Relaxed structures from a DFT study of the reaction C2H5* → H* + C2H4(g) (β-hydride elimination; the group's β H atom goes to a surface P atom that is bonded to its site) at two bonded surface atoms (Ga-C2H5 and bare P) on otherwise clean GaP(110)

They can include metastable forms and reference structures, such as a clean host or a free molecule. Learned potentials proposed many of the starting structures, and made any amorphous part.

A slab (C2Ga30H17P30, net moment 1 μB), relaxed in r2SCAN+rVV10 with the first 24 atoms held:
79
Lattice="11.5332 0 0 0 10.8736 0 0 0 25" pbc="T T F"
H 1.922 3.625 6
H 5.767 3.625 6
H 9.611 3.625 6
H 1.922 9.062 6
H 5.767 9.062 6
H 9.611 9.062 6
H 0 0.534 6.114
H 3.844 0.534 6.114
H 7.689 0.534 6.114
H 0 5.97 6.114
H 3.844 5.97 6.114
H 7.689 5.97 6.114
P 0 1.359 7.282
P 3.844 1.359 7.282
P 7.689 1.359 7.282
Ga 1.922 2.718 7.282
Ga 5.767 2.718 7.282
Ga 9.611 2.718 7.282
P 0 6.796 7.282
P 3.844 6.796 7.282
P 7.689 6.796 7.282
Ga 1.922 8.155 7.282
Ga 5.767 8.155 7.282
Ga 9.611 8.155 7.282
P 1.923 4.014 9.218
P 5.765 4.005 9.228
P 9.61 4.022 9.209
Ga 0.004 5.374 9.174
Ga 3.849 5.371 9.176
Ga 7.679 5.373 9.178
P 5.765 9.447 9.218
P 9.612 9.447 9.217
P 1.926 9.452 9.214
Ga 0.002 10.81 9.178
Ga 3.847 10.815 9.179
Ga 7.688 10.804 9.164
P 0.003 1.285 11.121
P 3.844 1.283 11.12
P 7.686 1.297 11.085
Ga 1.928 2.654 11.122
Ga 9.617 2.651 11.1
P 0.006 6.718 11.116
P 3.844 6.705 11.126
P 7.683 6.704 11.132
Ga 1.927 8.087 11.112
Ga 5.761 8.078 11.116
Ga 9.607 8.072 11.111
Ga 5.755 2.657 11.154
P 9.62 4.054 13.012
P 1.933 9.477 13.025
P 5.748 9.469 13.036
P 9.61 9.468 13.03
Ga 7.675 10.802 13.019
P 1.93 4.011 13.063
P 5.767 3.96 13.102
Ga 0.024 5.395 13.098
Ga 3.869 5.367 13.111
Ga 7.648 5.368 13.122
Ga 0.003 10.82 13.094
Ga 3.847 10.872 13.124
Ga 9.729 2.325 14.534
Ga 1.924 7.731 14.539
Ga 9.615 7.713 14.539
Ga 1.938 2.253 14.592
Ga 5.763 7.717 14.551
P 7.631 1.426 14.821
Ga 5.555 2.694 15.134
P 0.005 6.589 15.148
P 3.838 6.592 15.148
P 0.009 1.111 15.178
P 3.821 1.106 15.179
P 7.694 6.598 15.155
C 5.753 3.662 16.842
H 6.594 4.354 16.755
H 4.855 4.272 16.972
H 6.846 2.096 17.894
C 5.941 2.699 18.011
H 5.101 2.006 18.103
H 6.029 3.236 18.959

A slab (Ga30H13P30, net moment 1 μB), relaxed in r2SCAN+rVV10 with the first 24 atoms held:
73
Lattice="11.5332 0 0 0 10.8736 0 0 0 25" pbc="T T F"
H 1.922 3.625 6
H 5.767 3.625 6
H 9.611 3.625 6
H 1.922 9.062 6
H 5.767 9.062 6
H 9.611 9.062 6
H 0 0.534 6.114
H 3.844 0.534 6.114
H 7.689 0.534 6.114
H 0 5.97 6.114
H 3.844 5.97 6.114
H 7.689 5.97 6.114
P 0 1.359 7.282
P 3.844 1.359 7.282
P 7.689 1.359 7.282
Ga 1.922 2.718 7.282
Ga 5.767 2.718 7.282
Ga 9.611 2.718 7.282
P 0 6.796 7.282
P 3.844 6.796 7.282
P 7.689 6.796 7.282
Ga 1.922 8.155 7.282
Ga 5.767 8.155 7.282
Ga 9.611 8.155 7.282
P 1.924 4.011 9.219
P 5.765 4.009 9.219
P 9.61 4.02 9.21
Ga 0.005 5.372 9.173
Ga 3.848 5.373 9.175
Ga 7.679 5.374 9.177
P 5.765 9.448 9.22
P 9.612 9.447 9.219
P 1.925 9.452 9.215
Ga 0.002 10.808 9.177
Ga 3.845 10.814 9.181
Ga 7.688 10.804 9.167
P 0.004 1.275 11.126
P 3.846 1.28 11.127
P 7.684 1.293 11.095
Ga 1.927 2.647 11.122
Ga 9.62 2.643 11.096
Ga 5.754 2.659 11.139
P 0.009 6.713 11.115
P 3.839 6.711 11.123
P 7.684 6.708 11.13
Ga 1.925 8.089 11.114
Ga 5.76 8.08 11.119
Ga 9.612 8.067 11.111
P 9.617 4.046 13.007
P 9.614 9.449 13.041
P 1.938 9.469 13.039
Ga 7.682 10.785 13.007
Ga 3.849 0.006 13.14
P 1.931 4.004 13.06
P 5.759 3.978 13.07
Ga 0.023 5.385 13.093
Ga 3.867 5.369 13.098
Ga 7.648 5.368 13.112
P 5.748 9.467 13.052
Ga 0.004 10.81 13.103
Ga 9.754 2.343 14.537
Ga 1.928 7.711 14.544
Ga 9.61 7.685 14.544
Ga 1.94 2.255 14.598
Ga 5.762 7.699 14.557
P 7.649 1.404 14.863
Ga 5.582 2.694 15.066
P 0.006 6.569 15.149
P 0.013 1.111 15.187
P 3.826 1.12 15.207
P 3.841 6.567 15.153
P 7.687 6.567 15.163
H 7.823 0.52 15.955
